## amorphous-state AlF3, reaction AlCl* + F* + SiCl4(g) → AlCl2* + SiFCl3(g) at a top Al atom (originally bonded to 5 F), surface area of 1.39 nm² per cell
ωB97M-V//r²SCAN+rVV10 results
remark: not checked against measurements; one site of one small amorphous model
reaction energy of the ligand's uptake: -0.08 eV

## non-crystalline Al2O3 with 7.2 F atoms per square nanometre, reaction Al(acac)2* + F* + Hacac(g) → Al(acac)3* + HF(g) at a top Al atom (originally bonded to 2 O and 2 F), surface area of 1.11 nm² per cell
HSE06-D3(BJ)//r²SCAN+rVV10 results
remark: not checked against measurements; a state may be metastable; crowded by its periodic images; one patch of a glass that a learned potential made; the surface is metastable, as it has a lower form
reaction energy of the ligand's uptake: 0.51 eV